Computed values

We ran RPBE on a single Cu adatom on Ru(0001) with both in-plane lattice constants reduced by 3% (remark: not checked against measurements) and found that its hopping barrier along the easiest diffusion direction is 0.086 eV.
We ran RPBE on an isolated Mo adatom on a pseudomorphic Co monolayer on Cu(111) (remark: not checked against measurements; the added element's arrangement is assumed) and found that its hopping barrier along the easiest diffusion direction is 0.335 eV.
When a single Mo adatom on W(110) with Pt in a quarter of its top layer is calculated with RPBE (remark: not checked against measurements; the added element's arrangement is assumed), the hopping barrier along the easiest diffusion direction is 1.178 eV and the exchange diffusion barrier with a surface atom is 0.939 eV.
We ran r2SCAN+rVV10 on the W monomer on Mo(110) with a quarter of the first-layer atoms replaced by Si (remark: not checked against measurements; the added element's arrangement is assumed) and found that its hopping barrier along the easiest diffusion direction is 1.103 eV and its exchange diffusion barrier with a surface atom is 0.768 eV.
We ran r2SCAN+rVV10 on a single Cu adatom on Ta(110) with Sb in a quarter of its top layer (remark: not checked against measurements; probably depends on the cell's size; the added element's arrangement is assumed) and found that its hopping barrier along the easiest diffusion direction is 0.614 eV.
We ran r2SCAN+rVV10 on a single Si adatom on the Ag(111) surface (remark: this method missed its lab check on barriers) and found that its hopping barrier along the easiest diffusion direction is 0.084 eV and its exchange diffusion barrier with a surface atom is 0.629 eV.